{"formula": "Li3PS2O2", "sg": "#42", "xc": "HSE06", "remark": "doubtful: it includes the strain energy of another functional's geometry", "enthalpy of mixing ΔH_mix from the I-42m end members Li3PO4 and Li3PS4 [meV atom⁻¹]": 92.75}
{"formula": "cesium calcium selenide (Cs2CaSe2)", "sg": "#72", "xc": "HSE06", "lattice parameter a [Å]": 8.059, "lattice parameter b [Å]": 14.35, "c-axis length [Å]": 7.373, "ρ [g/cc]": 3.614, "⟨dNN⟩ [Å]": 3.144, "shortest interatomic distance [Å]": 2.842}
{"formula": "titanium tungsten chromium nitride (TiWCr2N2)", "sg": "#99", "xc": "r²SCAN", "formation energy [eV per atom]": -0.68}
{"formula": "chromium tantalum carbide (CrTaC2)", "sg": "#123", "case": "(110) face, thickness t = 10.8 Å", "xc": "PBEsol", "remark": "doubtful", "E_surf [J/m^2]": 1.60}
{"formula": "AlB2-type ScB2", "sg": "#191", "case": "Ga(Sc), doped with 5.56% gallium", "xc": "SOGGA", "average DOS within approximately ±0.4 eV of the Fermi level [states/eV per atom]": 0.277}
{"formula": "beryllium magnesium zinc sulfide (Be2Mg5ZnS8)", "sg": "#5", "xc": "SOGGA11", "formation energy [eV per atom]": -1.12}
{"formula": "TiCu2Al", "sg": "Fm-3m", "case": "Hf substituting for Cu, 1 in 16", "xc": "PBEsol", "average DOS within approximately ±0.4 eV of the Fermi level [states/eV per atom]": 0.549}
{"formula": "Sr3Au3Al2 intermetallic", "sg": "#11", "case": "Cu(Au) (8-fold site), 1 in every 12 substituted", "xc": "r²SCAN+SOC", "remark": "doubtful: it includes the strain energy of another functional's geometry", "substitution energy [eV]": 1.74}
{"formula": "Cd4Zn6Te3SSe6", "sg": "#6", "xc": "N12", "enthalpy of mixing ΔH_mix from the R3m end members Cd2Zn3S2Se3 and Cd2Zn3Te2Se3 [meV atom⁻¹]": 13.62}
{"formula": "RuFeCoGa intermetallic", "sg": "#216", "xc": "LDA", "remark": "doubtful: it includes the strain energy of another functional's geometry", "formation energy [eV per atom]": -0.10}
{"formula": "Rb2PdSe2", "sg": "Immm", "case": "Cs substituting for Rb, 1 in 16", "xc": "HSE12s", "calculated widest gap in the density of states around EF [eV]": 1.835, "calculated E_gap (HOMO-LUMO) [eV]": 1.835}
{"formula": "HfPt6Ag intermetallic", "sg": "#123", "xc": "HSE06", "average DOS within approximately ±0.4 eV of the Fermi level [states/eV per atom]": 0.633}
{"formula": "ZrSn4S4Se6", "sg": "#156", "case": "Sb(Se) (site 4 of 6), 1 in every 18 substituted", "xc": "r²SCAN+D3(BJ)-ATM", "remark": "doubtful: the moment doesn't fit the electron count, so bands are partly filled on this k-mesh", "calculated E_gap (HOMO-LUMO) [eV]": 0.000}
{"formula": "BaHf4S8", "sg": "R-3m", "case": "neutral Ar interstitial, 26-atom cell", "xc": "r²SCAN", "average DOS within approximately ±0.4 eV of the Fermi level [states/eV per atom]": 0.321}
{"formula": "gallium aluminum nitride (GaAl5N6)", "sg": "#38", "xc": "HSE06", "calculated widest gap in the density of states around EF [eV]": 4.206, "calculated E_gap (HOMO-LUMO) [eV]": 4.206}
{"formula": "FeRh4 intermetallic", "sg": "#139", "xc": "PBEsol+DMFT", "remark": "not the ground state", "maximum PM-phase persistent d-shell moment [μB]": 2.345, "largest instantaneous d-electron local moment [μB]": 2.715}